Simulation summary

Crystal; Case; Theory; Remark; Log10 of the uptake rate on W(110) over that on Si3N4 (150 °C); Log10 of the uptake rate on W(110) over that on Si3N4 (250 °C); Log10 of the uptake rate on W(110) over that on Si3N4 (350 °C)
bare W(110) versus amorphous Si3N4 with 4.3 NH2 and 4.3 NH per nm²; "initial uptake of bis(cyclopentadienyl)dimethylhafnium after the inhibitor aniline (100 Pa; a full layer wherever it stays), precursor at 10 Pa"; transition-state theory on rev-vdW-DF2//r²SCAN+rVV10 (no better than guessing on published processes); "this method missed its lab check on sticking probabilities; first steps on ideal surfaces, not a film's selectivity; one patch of a glass that a learned potential made; the slab has a lower form; this approach missed its lab check on selectivity; uptake on W(110) is rough"; 2.6; 1.9; 1.5